DFT results

Compound, Space group, Theory, Result
Fe4Rh3Pd, P4/mmm, r2SCAN, formation energy per atom -0.17 eV per atom
platinum sulfide (PtS2), R-3m, r2SCAN+rVV10 shifted to the HSE06 gap, computed excess of the optical onset over the energy gap 0.33 eV; optical absorption edge at 10 μm⁻¹ (direct transitions only) 2.18 eV; photovoltaic efficiency limit of a 0.5 μm film from direct optical transitions 20.4 %
PaPuMoO6, P-31c, r2SCAN, average volume per atom 14.3 Å3/atom
intermetallic CaPtGa2, Cmcm, r2SCAN, average volume per atom 19.0 Å3/atom